Calculated properties

DFT (PBE) run on tetragonal LiLa (No. 123) (remark: doubtful: the cell and its end members may not have kept one structure) finished: enthalpy of mixing ΔH_mix with respect to pure Fm-3m lanthanum and Fm-3m lithium = 131.8 meV atom⁻¹
PET-OMAD-S (machine-learned potential) run on LiLa3 (Pm-3m) (remark: doubtful: the cell and its end members may not have kept one structure) finished: enthalpy of mixing ΔH_mix with respect to pure Fm-3m lanthanum and Fm-3m lithium = -0.659 meV atom⁻¹